First-principles data

## O vacancy near the amorphous HfO2/amorphous InGaZn4O7 interface, depth in a-InGaZn4O7 = 6.7 Å, relative to interface 1
r2SCAN results
remark: one site in one model; a metastable level in HSE06; the glass itself may hold the carrier; the same calculation in HSE06 missed its lab check
(+1/0) charge transition level above the a-InGaZn4O7 VBM: 0.81 eV